Calculated properties

PBE predicts that a neutral Ti monovacancy (V_Ti) (site 2 of 2) in zirconium titanium oxide (ZrTi3O8) [C222] (36-atom cell) (remark: doubtful: the run may have ended in a false, metastable or unconverged electronic or spin state) has a net magnetic moment of the simulation cell (spin only) of 2 μ_B and a maximum spin magnetic moment on a single atom of 0.877 μ_B.

PBE gives the (11-20) face of indium gallium aluminum phosphide (In2Ga2AlP5) [R3m] (8.0 Å film) an average nearest-neighbor distance of 2.412 Å, a height difference between the highest and lowest nuclei in the film of 6.946 Å and a minimum atomic pair distance r_min of 2.338 Å.

r2SCAN gives Ta2CN [Pmma] a density of states within about 0.4 eV of the Fermi energy of 0.411 states/eV per atom.

LAK predicts that the (001) perovskite magnesium metagermanate surface (9.9 Å film) (remark: doubtful: it includes the strain energy of another functional's geometry) has a surface energy σ of 1.4 J m-2.

PBE+D3(BJ) gives neutral Te on the Se site (Te_Se) (site 2 of 3) in Mo2Se3Te [Pmn21] (24-atom cell, from the pure elements) a formation energy of 0.7 eV.

PBEsol predicts that a F-for-O substitution (F_O) in OICl [R-3] (1 in 12) has a substitution energy of -0.7 eV.

rigid-ion Morse (force field) predicts that zinc orthostannate [Pbam] has a volume of 11 Å³/atom.

PBE+D3(BJ) predicts that a free-standing 2D crystal of aluminum niobium telluride (AlNbTe4) [P2/m] (1 layer) has an average nearest-neighbor distance of 2.765 Å, a thickness t measured between outermost atomic centres of 3.544 Å, a lattice parameter a of 3.600 Å and a b of 6.814 Å.

PBE+D3(BJ) gives a neutral Ti interstitial in HfTiS2Se2 [P-3m1] (24-atom cell) (remark: doubtful: the average over energy may be far from the value at the Fermi level itself, and can even change the other way) a density of states within about 0.4 eV of the Fermi energy of 0.438 states/eV per atom.

PBE predicts that scandium indium nitride (Sc4InN5) [Immm] (remark: without LO-TO splitting) has a maximum zone-center phonon frequency (no LO-TO splitting) of 606 cm⁻¹.

As measured, Au (Fm-3m) has a mean surface energy of 1.39 J/m² (polycrystal). PBE+D3(BJ) gives the (001) fcc gold surface (14.6 Å film) (remark: doubtful: it includes the strain energy of another functional's geometry) a surface energy σ of 1.5 J m-2.

SevenNet-0 (machine-learned potential) gives indium gallium aluminum antimonide (InGaAl2Sb4) [I-42m] an arithmetic mean of the Voigt and Reuss shear moduli of 14.57 GPa, a VRH Young's modulus of 39.26 GPa, an ω_max(Γ) of the simulation cell of 289.1 cm⁻¹, a mixing energy relative to GaAlSb2 and InAlSb2 in the P-4m2 structure of 0.112 meV atom⁻¹, a ν_VRH of 0.347 and an estimated Vickers hardness (empirical correlation) of 2.200 GPa.